DFT results

r2SCAN+rVV10 gives GaHfSe3 (No. 194) an enthalpy of formation of -1.20 eV per atom.
r²SCAN predicts that Hf5ZrS8 (No. 6) has an enthalpy of formation of -1.72 eV per atom.
r2SCAN+rVV10 gives In2TeSe4 (No. 12) an enthalpy of formation of -0.47 eV per atom.
r2SCAN+rVV10 gives HgBe4Te5 (No. 115) an enthalpy of formation of -0.37 eV per atom.
r²SCAN gives HgCrO4 (No. 62) an enthalpy of formation of -1.30 eV per atom.
r²SCAN gives HfZrAs2 (No. 187) an enthalpy of formation of -1.24 eV per atom.
r2SCAN+rVV10 gives Zr3TiO (No. 221) an enthalpy of formation of -1.18 eV per atom.
vdW-DF-cx gives Bi2SeS3 (No. 36) an enthalpy of formation of -0.33 eV per atom.
r²SCAN gives AgMg2GaSe4 (No. 31) an enthalpy of formation of -1.00 eV per atom.
r2SCAN+rVV10 predicts that VS2 (No. 194) has an enthalpy of formation of -1.04 eV per atom.
r²SCAN gives BaCuAl (No. 198) an enthalpy of formation of -0.21 eV per atom.
r2SCAN+rVV10 predicts that CrZr6Cl12 (R-3) has an enthalpy of formation of -1.85 eV per atom.
r²SCAN predicts that Lu6Rh8O21 (C2/c) has an enthalpy of formation of -2.15 eV per atom.
Experiment gives Li2WO4 (trigonal, R-3) a formation enthalpy of -1604 kJ/mol. r²SCAN predicts that Li2WO4 (Pnma) has an enthalpy of formation of -2.34 eV per atom.
r2SCAN+rVV10 gives Mg8MoSn7Sb15I (No. 1) an enthalpy of formation of -0.11 eV per atom.
r2SCAN+D4 gives Li2WO2(OH)4 (C2/m) an enthalpy of formation of -1.71 eV per atom.